Computed values

transition-state theory on ωB97M-V//r2SCAN+rVV10 predicts that aniline adsorbed on a-Ta<sub>2</sub>O<sub>5</sub> with a surface OH coverage of 4.7 per nm² (simulation cell cross-section 1.27 nm²) (remark: not checked against measurements; one patch of a glass that a learned potential made; the slab has a lower form) has a Arrhenius activation energy of molecular desorption (250 °C) of 1.45 eV, a log10 of the rate constant of molecular desorption in s⁻¹ (150 °C) of 0.7, a log10 of the rate constant of molecular desorption in s⁻¹ (250 °C) of 4.0, a log10 of the rate constant of molecular desorption in s⁻¹ (350 °C) of 6.3 and a log10 of the rate constant of molecular desorption in s⁻¹ (450 °C) of 7.8.

transition-state theory on ωB97M-V//r2SCAN+rVV10 gives tricarbonyl(trimethylenemethane)ruthenium adsorbed on non-crystalline Si<sub>3</sub>N<sub>4</sub> with 4.3 surface NH<sub>2</sub> and 4.3 surface NH per square nanometer (simulation cell cross-section 1.16 nm²) (remark: not checked against measurements; one patch of a glass that a learned potential made; the slab has a lower form) a Arrhenius activation energy of molecular desorption (250 °C) of 0.61 eV, a log10 of the rate constant of molecular desorption in s⁻¹ (150 °C) of 9.8, a log10 of the rate constant of molecular desorption in s⁻¹ (250 °C) of 11.2, a log10 of the rate constant of molecular desorption in s⁻¹ (350 °C) of 12.1 and a log10 of the rate constant of molecular desorption in s⁻¹ (450 °C) of 12.8.

transition-state theory on ωB97M-V//r2SCAN+rVV10 gives bis(tert-butylimido)bis(dimethylamido)molybdenum adsorbed on a full inhibitor layer of butylphosphonic acid (bound by BuPO3H2 + OH* → PC4H10O3* + H2O; 5.4 per nm²), less one molecule per cell, on amorphous Al2O3 with 7.2 OH per nm² (1.11 nm² cell) (remark: not checked against measurements; crowded by its periodic images; one patch of a glass that a learned potential made; the reference layer relaxed to a lower form; the slab has a lower form; with estimated vibrations) a Arrhenius activation energy of molecular desorption (250 °C) of 0.96 eV, a log10 of the rate constant of molecular desorption in s⁻¹ (150 °C) of 8.2, a log10 of the rate constant of molecular desorption in s⁻¹ (250 °C) of 10.5 and a log10 of the rate constant of molecular desorption in s⁻¹ (350 °C) of 11.9.

transition-state theory on r2SCAN+rVV10 predicts that MoF6 adsorbed on bare Pt(111) (1.07 nm² cell) (remark: a structure isn't fully relaxed; its electronic state is in doubt) has a Arrhenius activation energy of molecular desorption (250 °C) of 0.54 eV, a log10 of the prefactor of molecular desorption in s⁻¹ (250 °C) of 15.0, a log10 of the rate constant of molecular desorption in s⁻¹ (150 °C) of 8.5, a log10 of the rate constant of molecular desorption in s⁻¹ (250 °C) of 9.8, a log10 of the rate constant of molecular desorption in s⁻¹ (350 °C) of 10.6 and a log10 of the rate constant of molecular desorption in s⁻¹ (450 °C) of 11.2.

transition-state theory on r2SCAN+rVV10 gives HfCl4 adsorbed on a full inhibitor layer of pentanenitrile (bound by BuCN → C5H8N* + ½ H2; 2.7 per nm²), less one molecule per cell, on clean (110) facet of W (simulation cell cross-section 1.48 nm²) (remark: not checked against measurements; with estimated vibrations) a Arrhenius activation energy of molecular desorption (250 °C) of 2.42 eV, a log10 of the prefactor of molecular desorption in s⁻¹ (250 °C) of 18.3, a log10 of the rate constant of molecular desorption in s⁻¹ (150 °C) of -10.6, a log10 of the rate constant of molecular desorption in s⁻¹ (250 °C) of -5.0 and a log10 of the rate constant of molecular desorption in s⁻¹ (350 °C) of -1.3.

transition-state theory on optB88-vdW//r2SCAN+rVV10 gives pyrrole adsorbed on methylated amorphous SiO2 (a model of SiOCH), with 2.8 Si-CH3 and 1.4 OH per nm² (1.45 nm² cell) (remark: not checked against measurements; one patch of a glass that a learned potential made; the slab may have a lower form) a Arrhenius activation energy of molecular desorption (250 °C) of 0.69 eV, a log10 of the rate constant of molecular desorption in s⁻¹ (150 °C) of 7.9, a log10 of the rate constant of molecular desorption in s⁻¹ (250 °C) of 9.5, a log10 of the rate constant of molecular desorption in s⁻¹ (350 °C) of 10.5 and a log10 of the rate constant of molecular desorption in s⁻¹ (450 °C) of 11.3.

transition-state theory on r2SCAN+rVV10 predicts that (cyclopentadienyl)tris(dimethylamido)hafnium adsorbed on a full inhibitor layer of acetic acid (bound by AcOH + OH* → C2H3O2* + H2O; 6.7 per nm²), less one molecule per cell, on amorphous HfO2 with 6.7 OH per nm² (1.19 nm² cell) (remark: not checked against measurements; a better pose may have been missed; one patch of a glass that a learned potential made; with estimated vibrations) has a Arrhenius activation energy of molecular desorption (250 °C) of 0.67 eV, a log10 of the prefactor of molecular desorption in s⁻¹ (250 °C) of 19.1, a log10 of the rate constant of molecular desorption in s⁻¹ (150 °C) of 11.1 and a log10 of the rate constant of molecular desorption in s⁻¹ (250 °C) of 12.6.

transition-state theory on r2SCAN+rVV10 predicts that RuO4 adsorbed on a full inhibitor layer of hexafluoroacetylacetone (enol) (bound by Hhfac → C5HO2F6* + ½ H2; 2.7 per nm²), less one molecule per cell, on clean (111) facet of Cu (simulation cell cross-section 1.48 nm²) (remark: not checked against measurements; with estimated vibrations) has a Arrhenius activation energy of molecular desorption (250 °C) of 3.75 eV, a log10 of the prefactor of molecular desorption in s⁻¹ (250 °C) of 17.0, a log10 of the rate constant of molecular desorption in s⁻¹ (150 °C) of -27.6, a log10 of the rate constant of molecular desorption in s⁻¹ (250 °C) of -19.1 and a log10 of the rate constant of molecular desorption in s⁻¹ (350 °C) of -13.3.

transition-state theory on optB88-vdW//r2SCAN+rVV10 predicts that bis(cyclopentadienyl)ruthenium adsorbed on clean (110) surface of NiAl (simulation cell cross-section 0.92 nm²) (remark: not checked against measurements) has a Arrhenius activation energy of molecular desorption (250 °C) of 0.62 eV, a log10 of the rate constant of molecular desorption in s⁻¹ (150 °C) of 8.6, a log10 of the rate constant of molecular desorption in s⁻¹ (250 °C) of 10.1, a log10 of the rate constant of molecular desorption in s⁻¹ (350 °C) of 11.0 and a log10 of the rate constant of molecular desorption in s⁻¹ (450 °C) of 11.7.

transition-state theory on optB88-vdW//r2SCAN+rVV10 predicts that tetrakis(dimethylamido)hafnium adsorbed on a full inhibitor layer of hexafluoroacetylacetone (enol) (bound by Hhfac → C5HO2F6* + ½ H2; 2.5 per nm²) on clean (0001) facet of Ru (simulation cell cross-section 1.57 nm²) (remark: not checked against measurements; with estimated vibrations) has a Arrhenius activation energy of molecular desorption (250 °C) of 0.98 eV, a log10 of the rate constant of molecular desorption in s⁻¹ (150 °C) of 7.5, a log10 of the rate constant of molecular desorption in s⁻¹ (250 °C) of 9.7 and a log10 of the rate constant of molecular desorption in s⁻¹ (350 °C) of 11.2.

transition-state theory on r2SCAN+rVV10 predicts that bis(cyclopentadienyl)dihydridomolybdenum adsorbed on a full inhibitor layer of acetic acid (bound by AcOH → C2H3O2* + ½ H2; 5.6 per nm²), less one molecule per cell, on clean (100) surface of TiN (simulation cell cross-section 1.78 nm²) (remark: not checked against measurements; with estimated vibrations) has a Arrhenius activation energy of molecular desorption (250 °C) of 1.09 eV, a log10 of the prefactor of molecular desorption in s⁻¹ (250 °C) of 17.0, a log10 of the rate constant of molecular desorption in s⁻¹ (150 °C) of 4.1, a log10 of the rate constant of molecular desorption in s⁻¹ (250 °C) of 6.6 and a log10 of the rate constant of molecular desorption in s⁻¹ (350 °C) of 8.2.

transition-state theory on rev-vdW-DF2//r2SCAN+rVV10 gives tricarbonyl(cycloheptatriene)molybdenum adsorbed on a full inhibitor layer of pyridine (bound by pyridine → C5H4N* + ½ H2; 4.6 per nm²), less one molecule per cell, on clean (110) facet of Mo (simulation cell cross-section 1.54 nm²) (remark: not checked against measurements; with estimated vibrations) a Arrhenius activation energy of molecular desorption (250 °C) of 0.56 eV, a log10 of the rate constant of molecular desorption in s⁻¹ (150 °C) of 11.3 and a log10 of the rate constant of molecular desorption in s⁻¹ (250 °C) of 12.6.

transition-state theory on rev-vdW-DF2//r2SCAN+rVV10 gives bis(acetylacetonato)dioxomolybdenum adsorbed on amorphous TiO2 with 4.1 OH per nm² (1.46 nm² cell) (remark: not checked against measurements; a lower, reacted state exists; one patch of a glass that a learned potential made) a Arrhenius activation energy of molecular desorption (250 °C) of 1.42 eV, a log10 of the rate constant of molecular desorption in s⁻¹ (150 °C) of 3.7, a log10 of the rate constant of molecular desorption in s⁻¹ (250 °C) of 6.9, a log10 of the rate constant of molecular desorption in s⁻¹ (350 °C) of 9.1 and a log10 of the rate constant of molecular desorption in s⁻¹ (450 °C) of 10.6.

transition-state theory on HSE06-D3(BJ)//r2SCAN+rVV10 gives MoCl5 adsorbed on a full inhibitor layer of aniline (bound by aniline + OH* → C6H6N* + H2O; 2.3 per nm²) on hydroxylated m-ZrO<sub>2</sub>(-111) with 4.5 × 10¹⁴ bridging OH/cm² (simulation cell cross-section 1.33 nm²) (remark: not checked against measurements; with estimated vibrations) a Arrhenius activation energy of molecular desorption (400 °C) of 2.59 eV, a log10 of the rate constant of molecular desorption in s⁻¹ (250 °C) of -7.8, a log10 of the rate constant of molecular desorption in s⁻¹ (400 °C) of -2.2 and a log10 of the rate constant of molecular desorption in s⁻¹ (550 °C) of 1.3.

transition-state theory on rev-vdW-DF2//r2SCAN+rVV10 gives butanal adsorbed on native oxide of tungsten, modeled as amorphous WO<sub>3</sub> with 4.1 OH per nm² (simulation cell cross-section 1.46 nm²) (remark: not checked against measurements; one patch of a glass that a learned potential made) a Arrhenius activation energy of molecular desorption (250 °C) of 0.87 eV, a log10 of the rate constant of molecular desorption in s⁻¹ (150 °C) of 6.9, a log10 of the rate constant of molecular desorption in s⁻¹ (250 °C) of 8.9, a log10 of the rate constant of molecular desorption in s⁻¹ (350 °C) of 10.3 and a log10 of the rate constant of molecular desorption in s⁻¹ (450 °C) of 11.2.

transition-state theory on optB88-vdW//r2SCAN+rVV10 predicts that MoO2Cl2 adsorbed on a full inhibitor layer of acetic acid (bound by AcOH + OH* → C2H3O2* + H2O; 5.7 per nm²), less one molecule per cell, on wurtzite CoO(0001) with 5.7 bridging OH per nm² (a model of native cobalt oxide) (simulation cell cross-section 1.40 nm²) (remark: not checked against measurements; this method nearly closes the oxide's gap; with estimated vibrations) has a Arrhenius activation energy of molecular desorption (400 °C) of 1.87 eV, a log10 of the rate constant of molecular desorption in s⁻¹ (250 °C) of -0.8, a log10 of the rate constant of molecular desorption in s⁻¹ (400 °C) of 3.3 and a log10 of the rate constant of molecular desorption in s⁻¹ (550 °C) of 5.8.